DFT results

DFT-PBEsol gives adsorbed atomic Cl on the (111) surface of Rh (Fm-3m) (unreconstructed, with the B step (close-packed, with a triangular microfacet), on the vicinal (332) surface with terraces 12.3 Å wide, one Cl per 8.0 Å of step, with Cl in the terrace's middle, in an hcp hollow, bonded to 3 Rh of the terrace) (remark: converged only to about 0.04 eV) a change in work function (Φ − Φ_clean) of -0.03 eV.
DFT-PBEsol predicts that the Fe impurity on the (111) surface of Pt (platinum) (Fm3̄m) (unreconstructed, with the B step (close-packed, with a triangular microfacet), on the vicinal (332) surface with terraces 12.8 Å wide, one Fe per 8.3 Å of step, with Fe attached to the step as an adatom) (remark: converged only to about 0.04 eV) has a change in work function (Φ − Φ_clean) of -0.23 eV.
DFT-PBEsol predicts that the Zn impurity on the (110) surface of Mo (molybdenum) (Im3̄m) (unreconstructed, with the step along [1-11], on the vicinal (5 4 -1) surface with terraces 11.5 Å wide, one Zn per 8.1 Å of step, with Zn as an adatom on the terrace) (remark: converged only to about 0.04 eV) has a change in work function (Φ − Φ_clean) of -0.16 eV.
DFT-PBEsol gives the Pt impurity on the (111) surface of Cu (copper) (Fm3̄m) (unreconstructed, with the B step (close-packed, with a triangular microfacet), on the vicinal (332) surface with terraces 11.7 Å wide, one Pt per 7.6 Å of step, with Pt attached to the step as an adatom) (remark: converged only to about 0.04 eV) a change in work function (Φ − Φ_clean) of 0.14 eV.